First-principles data

| Crystal | Symmetry | Functional | Result |
|---|---|---|---|
| monoclinic Cs2AcScTe4 | P2/m | r2SCAN with spin–orbit coupling | spin-orbit-induced spin splitting in the valence band 0.00 meV; valence-band spin-splitting coefficient α 0.00 eV Å; SOC-induced conduction-band spin splitting 0.00 meV; spin-splitting coefficient α for conduction electrons 0.00 eV Å |
| C21H19P | P1 | r2SCAN+rVV10 | average net Bader charge per C atom -0.12 e; average net Bader charge per H atom 0.05 e; average net Bader charge per P atom 1.70 e |
| tetragonal Sn4SbSe3 | I4/mmm | r2SCAN+rVV10 | average net Bader charge per Sn atom 0.78 e; average net Bader charge per Sb atom -0.43 e; average net Bader charge per Se atom -0.90 e |
| cubic perovskite CsHgCl3 | - | r2SCAN+rVV10 | average net Bader charge per Cs atom 0.89 e; average net Bader charge per Hg atom 0.96 e; average net Bader charge per Cl atom -0.62 e |